Hg3(AsO4)2 (Cmce) | HSE06 | formation energy -0.81 eV per atom; vs lab value: Hg3(AsO4)2 (P21/c): formation enthalpy = -1271 kJ/mol, or -1.0133 eV/atom (298 K)
tetragonal Cu3 Sb8 Y4 (I-42m, No. 121), NSP calculation | r2SCAN+rVV10 | formation energy -0.76 eV per atom
Heusler MgNi2Sn | r2SCAN | formation energy -0.23 eV per atom
rhombohedral Sn5 Te6 (R-3m, No. 166) | optB86b-vdW | formation energy -0.26 eV per atom
2H-AgCoO2 | r2SCAN+rVV10 | formation energy -1.04 eV per atom
monoclinic La1 P2 (Cc, No. 9) | r2SCAN | formation energy -1.27 eV per atom
BaSi4O9 (P-6c2) | r2SCAN | formation energy -3.10 eV per atom
orthorhombic Ga1 Rh6 Zn5 (Cmmm, No. 65) | r2SCAN | formation energy -0.53 eV per atom
monoclinic Al1 La5 O13 Si2 (P21/m, No. 11) | r2SCAN | formation energy -3.60 eV per atom
tetragonal Bi2 O9 Sr1 Ta2 (I4/mmm, No. 139) | HSE06 | formation energy -2.39 eV per atom
orthorhombic Ag1 O6 Ta1 W1 (Ima2, No. 46) | HSE06 | formation energy -2.10 eV per atom
orthorhombic Au3 Ca2 Ga2 (Cmcm, No. 63) | r2SCAN | formation energy -0.71 eV per atom
tetragonal Ag1 Al1 Mg2 S4 (I-42m, No. 121) | r2SCAN | formation energy -1.29 eV per atom
orthorhombic Ca1 O3 Zn2 (Immm, No. 71) | HSE06 | formation energy -1.90 eV per atom
cubic Pb3 Y1 (Pm-3m, No. 221) | r2SCAN | formation energy -0.36 eV per atom; vs lab value: formation enthalpy = -112.1 kJ/mol, or -0.2905 eV/atom (direct isoperibol calorimetry)
hexagonal Ca3 In1 (P63/m, No. 176) | r2SCAN | formation energy -0.37 eV per atom